Calculated properties

formula & symmetry & system & theory & remark & result \\
\hline
tetragonal Al3 Ru2 & I4/mmm & interstitial Al & PBEsol + transition-state theory with r2SCAN vibrations & the same calculation in r2SCAN missed its lab check on diffusion in compounds; a lower path may exist; uses lower magnetic states in which it wasn't relaxed & log10(D$_{defect}$,c / cm² s⁻¹) at 300 °C -17.8 \\
adsorbed Al atom on Al/Rh-terminated RhAl(110) (CsCl structure) & - & unreconstructed surface & r2SCAN + transition-state theory with r2SCAN vibrations & this method missed its lab check on pure metals' adatoms; uses lower magnetic states in which it wasn't relaxed & log10 of the defect diffusivity along [001] in cm²/s at 300 °C -7.9; lg(δD) for surface mass transport parallel to [001], δD in cm³/s, T = 100 °C, stoichiometric crystal -30.9; lg(δD) for surface mass transport parallel to [001], δD in cm³/s, T = 300 °C, stoichiometric crystal -23.5; lg(δD) for surface mass transport parallel to [001], δD in cm³/s, T = 400 °C, stoichiometric crystal -21.4 \\
orthorhombic Al1 Zr1 & Cmcm & vacant Al site & r2SCAN + transition-state theory with r2SCAN vibrations & this method missed its lab check on diffusion in compounds; uses lower magnetic states in which it wasn't relaxed & log₁₀ of the defect's own diffusivity parallel to a (cm²/s, not multiplied by defect concentration) at 300 °C -20.3 \\
the Si adatom on Si-terminated CuAl2-type Ta2Si(211) & - & ideal cut & PBEsol + transition-state theory with r2SCAN vibrations & the same calculation in r2SCAN missed its lab check on pure metals' adatoms; another, rearranged cut of this plane is lower; this ideal face wouldn't be stable in equilibrium & log10 of the defect diffusivity along [$\bar{1}$11] in cm²/s at 300 °C -11.8 \\
tetragonal Al2 Cu1 & I4/mcm & interstitial Cu & RPBE + transition-state theory with r2SCAN vibrations & the same calculation in r2SCAN missed its lab check on diffusion in compounds & log10 of the defect diffusivity in the basal plane in cm²/s at 300 °C -10.6 \\
cubic Rh1 Si1 & P2$_{1}$3 & vacant Si site & r2SCAN + transition-state theory with r2SCAN vibrations & this method missed its lab check on diffusion in compounds & lg D of the migrating defect, D in cm² s⁻¹, 300 °C -7.9 \\
monoclinic Al1 Au1 & P2$_{1}$/m & Au_Al–V_Al defect complex, cell_angle_beta 92 & RPBE + transition-state theory with r2SCAN vibrations & the same calculation in r2SCAN missed its lab check on diffusion in compounds; a lower path may exist & log10 of the defect diffusion coefficient along the b axis in cm²/s at 300 °C -7.4 \\
Si surface vacancy on C54 TiSi$_{2}$(111) (Si-terminated) & - & ideal cut, with a the shortest axis and c the longest & r2SCAN + transition-state theory with r2SCAN vibrations & this method missed its lab check on pure metals' adatoms; another, rearranged cut of this plane is lower; the path runs obliquely to this direction & log₁₀(D$_{⊥}$ / cm² s⁻¹) of the defect at 300 °C, perpendicular to [$\bar{1}$10] -13.1; log10(δD_s / cm³ s⁻¹) at 100 °C across [$\bar{1}$10], stoichiometric crystal -35.1; log10(δD_s / cm³ s⁻¹) at 300 °C across [$\bar{1}$10], stoichiometric crystal -26.4; log10(δD_s / cm³ s⁻¹) at 400 °C across [$\bar{1}$10], stoichiometric crystal -24.0 \\